We ran HISS on PbSi2CGe2 (P3m1) (remark: without LO-TO splitting) and found that its top optical phonon is 774 cm⁻¹.

We ran PET-OMat-S+D3(BJ) (machine-learned potential) on Tl2Ga2Se3Te (R3m) (remark: without LO-TO splitting) and found that its top optical phonon is 275 cm⁻¹.

When Hf2TiSe3Te3 (P3m1) is calculated with rVV10 (remark: without LO-TO splitting), the top optical phonon is 246 cm⁻¹.

We ran LDA on PtAg3 (Pm-3m) (pressurized to 8 GPa) (remark: without LO-TO splitting) and found that its top optical phonon is 218 cm⁻¹.

When WSi (P4/nmm) (+2% uniaxial strain along [100]) is calculated with HSE06 (remark: without LO-TO splitting), the top optical phonon is 397 cm⁻¹.

When HfFeNiSi2 (I-4m2) is calculated with PET-OMat-S (machine-learned potential) (remark: without LO-TO splitting), the top optical phonon is 510 cm⁻¹.

We ran GGA-PBEsol on Zr5Li (P4/mmm) (remark: without LO-TO splitting) and found that its top optical phonon is 365 cm⁻¹.

When Ga7NSb6 (I-4m2) (at the lattice parameters of Ga7NAs6) is calculated with GGA-PBEsol (remark: without LO-TO splitting), the top optical phonon is 402 cm⁻¹.

We ran r²SCAN on PbS2 (Pa-3) (remark: without LO-TO splitting) and found that its top optical phonon is 489 cm⁻¹.

When LiGaSeS (I212121) is calculated with SevenNet-l3i5 (machine-learned potential) (remark: without LO-TO splitting), the top optical phonon is 346 cm⁻¹.

We ran r²SCAN on Na2CaHfTe4 (P2/m) (pressurized to 8 GPa) (remark: without LO-TO splitting) and found that its top optical phonon is 255 cm⁻¹.

When SrSn2Te3 (P-3m1) is calculated with GGA-PBEsol (remark: without LO-TO splitting), the top optical phonon is 141 cm⁻¹.

When V6B3C (Amm2) (on the lattice of Mo6B3C) is calculated with GGA-PBEsol (remark: without LO-TO splitting), the top optical phonon is 605 cm⁻¹.

We ran LDA on Sn2GeSi5 (Cmm2) (remark: without LO-TO splitting) and found that its top optical phonon is 462 cm⁻¹.

We ran CHGNet 0.3.0 (machine-learned potential) on TiFe2Co2Au (Imm2) ((001) plane strained biaxially by +1%) (remark: without LO-TO splitting) and found that its top optical phonon is 253 cm⁻¹.

We ran r²SCAN on hcp Cd (pressurized to 6 GPa) (remark: doubtful: the k-mesh, or the interpolation on it, may be too coarse; without LO-TO splitting) and found that its top optical phonon is 152 cm⁻¹.